Q: What does HSE06-D3(BJ)//r²SCAN+rVV10 give for the reaction O-H* + O-Si(SiCl3)Cl2* → (O)2Si(SiCl3)Cl* + HCl (later ligand exchange; following O-H* + Si2Cl6 → O-Si(SiCl3)Cl2* + HCl; the grafted Si is bonded to one OH of the surface; SiCl3 = trichlorosilyl) on monoclinic HfO<sub>2</sub>(-111) hydroxylated to 2.3 terminal OH/nm² and 2.3 bridging OH/nm² (1.31 nm² cell) (remark: a surface group had already gained or lost an atom, unlike in the equation; the starting fragment isn't quite the equation's)?
A: The calculated E<sub>gap</sub> (thin slab, incl. surface states, before reaction) is 5.58 eV, the vacuum-referenced highest occupied level of the unreacted slab is -7.79 eV, the position of the initial slab's lowest empty electronic state relative to E<sub>vac</sub> is -2.22 eV, the calculated thin-slab band gap including surface states after the reaction and removal of any gaseous product is 5.50 eV, the ε<sub>HOMO</sub> of the product slab relative to the vacuum level after removal of any volatile product is -7.89 eV and the position of the reacted slab's lowest empty electronic state relative to E<sub>vac</sub> after release of any product gas is -2.40 eV.

Task: estimate the HSE06-D3(BJ)//r²SCAN+rVV10 result for the reaction SiCl4(g) → SiCl3* + Cl* (dissociative adsorption; SiCl3 goes to the Si rest atom and Cl to the Si adatom) at an adatom and the nearest rest atom (bare Si and bare Si) on clean Si(111) 2×2 adatom structure (1.54 nm² cell) (remark: its k-points omit Γ, so the gap may be too wide).
Answer: calculated E<sub>gap</sub> (thin slab, incl. surface states, before reaction) 1.11 eV, vacuum-referenced highest occupied level of the unreacted slab -5.26 eV, position of the initial slab's lowest empty electronic state relative to E<sub>vac</sub> -4.16 eV and calculated thin-slab band gap including surface states with the products adsorbed 1.01 eV

Q: What does r²SCAN+rVV10 give for the reaction O-SiHCl2* + H2O2 → O-SiHCl(OOH)* + HCl (co-reactant's ligand exchange; following O-H* + SiHCl3 → O-SiHCl2* + HCl; the grafted Si is bonded to one O of the surface) on α-cristobalite SiO<sub>2</sub>(101) slab with 4.9 single Si–OH groups per square nanometer of surface (1.63 nm² cell)?
A: The calculated E<sub>gap</sub> (thin slab, incl. surface states, before reaction) is 6.71 eV, the calculated thin-slab band gap with surface states for the activated complex is 4.54 eV and the calculated thin-slab band gap including surface states after the reaction and removal of any gaseous product is 5.62 eV.

Task: estimate the HSE06-D3(BJ)//r²SCAN+rVV10 result for the etch step (*Ge)2Ge(OH)2 + HF(g) → (*Ge)GeF(OH)2 + *GeH (HF breaking the Ge-Ge back bond; once the site has reacted with 1 H2O) on H-covered Ge(111) with one adatom bound to each topmost Ge (1.25 nm² cell) (remark: its k-points omit Γ, so the gap may be too wide).
Answer: calculated electronic gap of the starting thin slab model, counting surface states 1.88 eV, vacuum-aligned HOMO level of the starting slab -5.02 eV, lowest unoccupied orbital energy of the initial slab on the absolute vacuum scale -3.14 eV, calculated electronic band gap of the thin slab in the transition structure, with surface states included 1.81 eV and calculated band gap of the thin slab with adsorbed products, including surface states 1.89 eV